Calculated properties

Task: estimate the r²SCAN result for an O atom (bonded to 1 In and 2 Ga; 2.53 Å from the defect) at interstitial H (charge -1; as H on metal; nearest metals In at 1.9 Å, In at 2.1 Å, Ga at 3.1 Å, Ga at 3.1 Å and Zn at 3.4 Å) in reduced-density amorphous InGaZnO4 (ρ = 5.24 g cm⁻³) (remark: such values missed their lab check; a learned potential made the glass; usually not the lowest form at this charge).
Answer: ¹⁷O NMR quadrupolar coupling parameter C_Q 5.85 MHz and η (EFG) 0.24

Task: estimate the HSE06 on r2SCAN geometries result for an O atom (bonded to 2 Ga and 1 Zn at 1.82 to 1.96 Å) in amorphous Ga-Zn oxide (Ga:Zn = 1:1) (defect-free, quenched sample 2) (remark: such values missed their lab check; a learned potential made the glass).
Answer: ¹⁷O NMR quadrupolar coupling parameter C_Q 5.21 MHz